Computed values

Calculations on heavily doped InAs (F-43m) with 3.12% substitution of In by Be ([Be] = 5.6×10²⁰ cm⁻³) (periodic doping, neutral charge state, lattice vectors held at pristine r2SCAN+rVV10 values, SOC off) with HSE06 on r²SCAN geometries (remark: not checked against measurements) yield a hole Fermi energy measured down from the top of the valence band of 0.186 eV and an energy difference between the conduction band edge and the Fermi level (Ec − EF) of 0.582 eV.

With LAK on r²SCAN geometries, we obtain for Si₃Ge:In (P-4m2, [In] = 7.5×10²⁰ cm⁻³, 2.08% of Si sites) (ordered alloy, periodic array of neutral dopants, site beside 2 Si and 2 Ge, at the undoped r2SCAN lattice, site symmetry mm2, no spin-orbit coupling) (remark: not checked against measurements; another form is close in energy, and other methods may prefer it) a hole Fermi energy measured down from the top of the valence band of 0.222 eV and an energy difference between the conduction band edge and the Fermi level (Ec − EF) of 1.018 eV.